(100)-oriented Si0.5Ge0.5 (2×1 reconstruction, starting termination of one H per dimer atom, subsequent HF uptake of 3.3 nm⁻²), recoil ejection of SiF3 from the surface, SiF3 launched as a whole with 4.517 eV along the outward normal, its Si having 1 bond to surface Ge and lying 1.40 Å below the outermost atom, 1.22 nm² surface cell, T = 0 K, single trajectory | r2SCAN molecular dynamics | greatest force pulling the SiF3 back 1.94 eV/Å | rise of the SiF3 at the greatest force 0.90 Å | angle of its flight from the normal (as the SiF3 comes clear) 37 degrees | kinetic energy of its lateral motion (as the SiF3 comes clear) 0.17 eV | kinetic energy of its rotation and vibration (as the SiF3 comes clear) 0.17 eV | kinetic energy of the slab (as the SiF3 comes clear) 0.20 eV